compound	symmetry	functional	result	measured
monazite-type SrCrO$_{4}$	-	hybrid DFT (HSE06)	calculated min. direct gap 4.31 eV	-
monoclinic GeSiSe$_{3}$	C2/m, #12	HSE06+D3	calculated min. direct gap 1.50 eV; calculated electronic band gap E$_{g}$ with SOC included 1.46 eV; density 4.72 g/cm3; E$_{hull}$ (compound itself excluded from the hull) 54 meV per atom	-
high-temperature clinoenstatite (MgSiO$_{3}$)	C2/c, #15	hybrid DFT (HSE06)	calculated min. direct gap 6.73 eV; density 3.08 g/cm3; E$_{hull}$ (compound itself excluded from the hull) 8 meV per atom	MgSiO3 (enstatite, Pbca): band gap 8.8 eV (300 K, normal-incidence specular reflectance); MgSiO3 (phase not stated): density 3.192 g/cm³ (298 K, monoclinic crystals)
orthorhombic CuGaTeS	I2$_{1}$2$_{1}$2$_{1}$, #24	hybrid DFT (HSE06)	calculated min. direct gap 1.35 eV; calculated electronic band gap E$_{g}$ with SOC included 1.20 eV	-
Cs2SiS3	C2/m	hybrid DFT (HSE06)	calculated min. direct gap 4.10 eV	-
monoclinic LiInTeSe	Cc, #9	hybrid DFT (HSE06)	calculated min. direct gap 2.26 eV; calculated electronic band gap E$_{g}$ with SOC included 2.10 eV	-
α'-Sr$_{2}$SiO$_{4}$	-	DFT (r2SCAN)	calculated min. direct gap 5.33 eV	-
triclinic LaCuW$_{2}$O$_{8}$	P-1, #2	hybrid DFT (HSE06)	calculated min. direct gap 2.98 eV; calculated electronic band gap E$_{g}$ with SOC included 2.88 eV; density 7.05 g/cm3; E$_{hull}$ (compound itself excluded from the hull) 10 meV per atom	-